When P at the Σ9 (221)[1-10] symmetric tilt boundary in face-centred cubic Rh (interstitial site, solute coverage 1.15 atoms/nm²) is calculated with LAK + Landauer transport (remark: the same calculation in r2SCAN missed its lab check on pure metals' clean boundaries; may not be converged), the solute contribution to the specific grain boundary resistance is 0.031 fΩ m², the areal resistance is 0.427 fΩ m², the mean probability of electron backscattering at the interface is 49.3 % and the area-normalized Landauer conductance is 1.153 ×10¹⁵ S/m².
When Cl substituted for Si at the (113) twin boundary in TiSi2 (C54 structure) (2.79 solute atoms per nm², with a the shortest axis and c the longest) is calculated with PBEsol + Landauer transport (remark: the same calculation in r2SCAN missed its lab check on pure metals' clean boundaries; may not be converged), the solute contribution to the specific grain boundary resistance is 0.72 fΩ m², the areal resistance is 2.37 fΩ m², the mean probability of electron backscattering at the interface is 58.8 % and the area-normalized Landauer conductance is 0.2474 ×10¹⁵ S/m².
When H guest atoms at the symmetric (10-13)[1-210] tilt boundary of hcp Ru (interstitial site, solute coverage 4.5 atoms/nm²) is calculated with r2SCAN + Landauer transport (remark: this method missed its lab check on pure metals' clean boundaries; may not be converged), the solute contribution to the specific grain boundary resistance is 0.026 fΩ m², the areal resistance is 0.344 fΩ m², the mean probability of electron backscattering at the interface is 37.7 % and the area-normalized Landauer conductance is 1.094 ×10¹⁵ S/m².
We ran r2SCAN + Landauer transport on Mo at the Σ9 (221)[1-10] symmetric tilt boundary in face-centred cubic Cu (dopant on Cu site, 2.61 dopant atoms/nm²) (remark: this method missed its lab check on pure metals' clean boundaries; what a magnetic solute adds depends strongly on the functional; the functionals differ on the solute's moment; may not be converged) and found that its solute contribution to the specific grain boundary resistance is 0.718 fΩ m², its areal resistance is 0.968 fΩ m², its mean probability of electron backscattering at the interface is 52.4 % and its area-normalized Landauer conductance is 0.5420 ×10¹⁵ S/m².
We ran PBEsol + Landauer transport on the Zn-decorated Σ9 (221)[1-10] symmetric tilt grain boundary in bcc Mo (dopant on Mo site, 1.12 dopant atoms/nm²) (remark: the same calculation in r2SCAN missed its lab check on pure metals' clean boundaries; may not be converged) and found that its solute contribution to the specific grain boundary resistance is -0.020 fΩ m², its areal resistance is 0.825 fΩ m², its mean probability of electron backscattering at the interface is 50.5 % and its area-normalized Landauer conductance is 0.6123 ×10¹⁵ S/m².
When substitutional Ru on Al sites at the Σ3 (111)[1-10] STGB in CsCl-structured RuAl (boundary loaded with 1.62 solute atoms per nm²) is calculated with LAK + Landauer transport (remark: the same calculation in r2SCAN missed its lab check on pure metals' clean boundaries; may not be converged), the solute contribution to the specific grain boundary resistance is -0.1 fΩ m², the areal resistance is 1.43 fΩ m², the mean probability of electron backscattering at the interface is 66.5 % and the area-normalized Landauer conductance is 0.4648 ×10¹⁵ S/m².
When titanium replacing nickel at a Σ5 (310)[001] symmetrical tilt boundary in CsCl-structured NiAl (boundary loaded with 1.29 solute atoms per nm²) is calculated with LDA + Landauer transport (remark: the same calculation in r2SCAN missed its lab check on pure metals' clean boundaries; what a magnetic solute adds depends strongly on the functional; the functionals differ on the solute's moment; may not be converged; its magnetic state is unsure), the solute contribution to the specific grain boundary resistance is 0.401 fΩ m², the areal resistance is 0.950 fΩ m², the mean probability of electron backscattering at the interface is 48.9 % and the area-normalized Landauer conductance is 0.5149 ×10¹⁵ S/m².
We ran r2SCAN + Landauer transport on the C-decorated Σ9 (114)[1-10] symmetric tilt grain boundary in bcc W (interstitial site, solute coverage 4.69 atoms/nm²) (remark: this method missed its lab check on pure metals' clean boundaries; the functionals differ widely on the added resistance; may not be converged) and found that its solute contribution to the specific grain boundary resistance is 0.28 fΩ m², its areal resistance is 1.60 fΩ m², its mean probability of electron backscattering at the interface is 58.1 % and its area-normalized Landauer conductance is 0.3632 ×10¹⁵ S/m².
We ran r2SCAN + Landauer transport on magnesium impurity at the Σ5 (210)[001] symmetric tilt boundary in fcc iridium (dopant on Ir site, 1.21 dopant atoms/nm²) (remark: this method missed its lab check on pure metals' clean boundaries; may not be converged) and found that its solute contribution to the specific grain boundary resistance is 0.078 fΩ m², its areal resistance is 0.533 fΩ m², its mean probability of electron backscattering at the interface is 52.3 % and its area-normalized Landauer conductance is 0.9797 ×10¹⁵ S/m².
When W substituting for Si at the Σ11 (113)[1-10] symmetric tilt grain boundary in fluorite CoSi2 (1.07 solute atoms per nm²) is calculated with r2SCAN + Landauer transport (remark: this method missed its lab check on pure metals' clean boundaries; may not be converged), the solute contribution to the specific grain boundary resistance is 0.74 fΩ m², the areal resistance is 2.72 fΩ m², the mean probability of electron backscattering at the interface is 68.6 % and the area-normalized Landauer conductance is 0.2519 ×10¹⁵ S/m².
We ran PBEsol + Landauer transport on interstitial N at the Σ11 (113)[1-10] symmetric tilt grain boundary in L12 Al3Sc (boundary loaded with 1.81 solute atoms per nm²) (remark: the same calculation in r2SCAN missed its lab check on pure metals' clean boundaries; may not be converged) and found that its solute contribution to the specific grain boundary resistance is 0 fΩ m², its areal resistance is 1.71 fΩ m², its mean probability of electron backscattering at the interface is 49.6 % and its area-normalized Landauer conductance is 0.2898 ×10¹⁵ S/m².